First-principles data

SnSi₃ in P4̄m2, Ga_Si (next to 2 Si and 2 Sn), 1 in every 24 substituted
functional: PET-OMat-S (machine-learned potential)
substitution energy E_sub: 0.0 eV

Sc₇InN₈ in C2/m, Y_Sc (site 4 of 4), 1 in every 21 substituted
functional: vdW-DF-cx
remark: doubtful: it includes the strain energy of another functional's geometry
substitution energy E_sub: 0.8 eV

GaAl₃P₂As₂ in Pm, Si_Ga, 1 in every 4 substituted
functional: r²SCAN
remark: doubtful
substitution energy E_sub: 1.6 eV

TaWMo₂S₈ in Pmm2, Cl_S (next to 1 Mo and 2 W), 1 in every 16 substituted
functional: DFT-LDA
remark: doubtful: it includes the strain energy of another functional's geometry
substitution energy E_sub: 0.5 eV

InGaPAs in R3m, Ge_P, 1 in every 7 substituted
functional: DFT-LDA
substitution energy E_sub: 1.5 eV

zinc-blende GaSb, Sn_Sb, 1 in every 16 substituted
functional: PBE+D3(BJ)
remark: doubtful: it includes the strain energy of another functional's geometry
substitution energy E_sub: 0.5 eV

In₄Al₄As₇Sb in Pm, S_As (site 6 of 7), 1 in every 14 substituted
functional: SevenNet-l3i5 (machine-learned potential)
substitution energy E_sub: -0.5 eV

MgCdS₂ in P4/mmm, P_S (next to 2 Cd and 4 Mg), 1 in every 16 substituted
functional: PET-OMat-S (machine-learned potential)
substitution energy E_sub: 2.3 eV

Cr₃Ga in Pm3̄n, Zn_Ga, 1 in every 8 substituted
functional: PET-OMat-S (machine-learned potential)
substitution energy E_sub: 0.9 eV

zinc-blende GaP in F4̄3m, Se_P, 1 in every 16 substituted
functional: GGA-PBEsol
substitution energy E_sub: 0.9 eV

NbW2MoSe8 in Pmm2, Te substituting for Se (next to 2 Mo and 1 W), 1 in 16
functional: PBE+D3(BJ)
substitution energy E_sub: 0.7 eV

GeSi₉C₄ in Cm, P_Si (site 4 of 9), 1 in every 18 substituted
functional: PET-OMat-S (machine-learned potential)
substitution energy E_sub: -0.1 eV

orthorhombic Cu₂CdGeS₄, Te_S (site 2 of 3), 1 in every 16 substituted
functional: PET-OMat-S (machine-learned potential)
substitution energy E_sub: 0.8 eV

TaWTe₄ in P6̄m2, Sb_W, 1 in every 4 substituted
functional: rev-vdW-DF2
substitution energy E_sub: 2.0 eV

HfPN₃ in Amm2, As_P, 1 in every 6 substituted
functional: PET-OMat-S (machine-learned potential)
substitution energy E_sub: 2.6 eV

Na4PBr in R-3m, S substituting for Br, 1 in 4
functional: r²SCAN
remark: doubtful: it includes the strain energy of another functional's geometry
substitution energy E_sub: 0.4 eV

SnSi₅ in P3m1, As_Sn, 1 in every 4 substituted
functional: r²SCAN
substitution energy E_sub: -0.1 eV

fluorite-type SrF₂, Y_Sr, 1 in every 8 substituted
functional: vdW-DF-C09
remark: doubtful: it includes the strain energy of another functional's geometry
substitution energy E_sub: 2.3 eV

WMoS₂Te₂ in P3m1, P_Te (next to 3 W), 1 in every 8 substituted
functional: PW91
remark: doubtful: it includes the strain energy of another functional's geometry
substitution energy E_sub: 0.0 eV

Al₂AsSb in P1, S_As (site 3 of 3), 1 in every 6 substituted
functional: r²SCAN
remark: doubtful: it includes the strain energy of another functional's geometry
substitution energy E_sub: 0.5 eV

CaB₃C₃ in R3m, Zr_Ca, 1 in every 4 substituted
functional: r²SCAN
substitution energy E_sub: -0.6 eV

RuCuAl₃ in I4mm, Sn_Al (next to 2 Al, 4 Cu and 4 Ru), 1 in every 15 substituted
functional: PET-OMat-S (machine-learned potential)
substitution energy E_sub: 1.5 eV

Ti₈Si₇Ge in C2/m, As_Si (site 2 of 5), 1 in every 14 substituted
functional: PET-OMAD-S (machine-learned potential)
substitution energy E_sub: 0.1 eV

β-HGaO₂, Mg_Ga, 1 in every 8 substituted
functional: SevenNet-l3i5 (machine-learned potential)
substitution energy E_sub: -0.2 eV